compound  space group  case  functional  thermopower S with 1e+18 carriers/cm³ at 900 K [uV/K]  thermopower S with 1e+19 carriers/cm³ at 900 K [uV/K]  thermopower S with 1e+20 carriers/cm³ at 900 K [uV/K]  thermopower S with 1e+21 carriers/cm³ at 900 K [uV/K]
Sr₃Ge₂B₆O₁₆  P1̄  electrons  HSE06+SOC  -570  -373  -186  -48
BaLaCuS₃  Pnma  electrons  r2SCAN+SOC  -618  -424  -229  -62
SrCa5Se6  C2/m  holes  HSE06+SOC  633  435  244  98
Ga₈SbAs₇  F4̄3m  holes  HSE06+SOC  566  397  216  89